Simulation summary

1. GaB4N4P [R3m]: r²SCAN cell volume per atom 8 Å³ per atom
2. Si2Ge3C [Imm2], +1% (001) biaxial strain, out-of-plane dimension fixed: MACE-MPA-0 (machine-learned potential) (remark: without LO-TO splitting) highest phonon wavenumber at q = 0 (without LO–TO splitting) 462 cm-1
3. ScCuIn [F-43m], with the lattice vectors of ScZnIn: PBEsol total EPC strength λ 0.602, electron MFP at 300 K 3.042 nm
4. CsGeSbI6 [P312], 3 GPa: PBE0 cell volume per atom 41 Å³ per atom
5. Mn6Se4TeS [Cm]: PET-OMat-S (machine-learned potential) (remark: without LO-TO splitting) highest phonon wavenumber at q = 0 (without LO–TO splitting) 268 cm-1
6. wolframite InTaO4, under biaxial strain of +1% in the (001) plane: r²SCAN frequency of the lowest Γ-point optical mode (negative values denote imaginary frequencies) 106.4 cm-1
7. rock-salt BaTe [Fm-3m]: mTASK theoretical band gap Eg 3.5 eV
8. Hf5Cd [P4/mmm], +1% [100] uniaxial strain: LDA DOS within ~0.2 eV of EF 1.212 states/eV per atom
9. ScRuNiAl [F-43m]: PBEsol theoretical density 6.913 g cm⁻³, average nearest-neighbor distance ⟨dNN⟩ 2.624 Å, unit cell dimension a 6.061 Å, ⟨d⟩ from the Sc site to its 8 NNs 2.624 Å
10. TaIrNi [P63/mmc]: HISS (remark: without LO-TO splitting) highest phonon wavenumber at q = 0 (without LO–TO splitting) 250 cm-1
11. NaBaTeF [P4/nmm]: r2SCAN+D3(BJ)-ATM cell volume per atom 27 Å³ per atom
12. Zr2VFe3 [R-3m], 4 GPa: PBEsol frequency of the lowest Γ-point optical mode (negative values denote imaginary frequencies) 145.0 cm-1
13. SbNbO4 [I41/a]: r²SCAN mean high-frequency relative permittivity 7.128, long-wavelength index of refraction (isotropic average) 2.670, optical anisotropy Δn (ne − no) -0.249 [lab value: SbNbO4 (stibiocolumbite, Pna21): refractive index 2.4588 (at 589 nm, greatest principal value, natural mineral, may contain Ta)]
14. RuIr3 [Cmmm]: LDA (remark: doubtful: it includes the strain energy of another functional's geometry) ΔEf 0.0 eV/atom
15. YAlO3 [P3m1], under biaxial strain of -1% in the (0001) plane: PBEsol on HSE06 bands+SOC μn (directional avg., T = 300 K) 93.59 cm² V⁻¹ s⁻¹, electron mobility (strain-plane average, 300 K) 110.6 cm² V⁻¹ s⁻¹, electron mobility perpendicular to the strained plane at 300 K 59.57 cm² V⁻¹ s⁻¹
16. La2TeS [R3m], with the lattice vectors of Y2TeS: PBEsol DOS within ~0.2 eV of EF 0.205 states/eV per atom, ⟨vF⟩ 3.734 10⁵ m/s, Drude plasma energy ħω_p averaged over directions 1.991 eV, intraband plasma frequency ωp (E ∥ ab) 2.237 eV, free-carrier plasma energy in the c direction 1.373 eV, orientationally averaged ρλ figure of merit 55.53 10⁻¹⁶ Ω m²